DFT results

1. TaAl2W3 [P4/mmm, No. 123]: hybrid DFT (HSE06) ΔE_f 0.1 eV atom⁻¹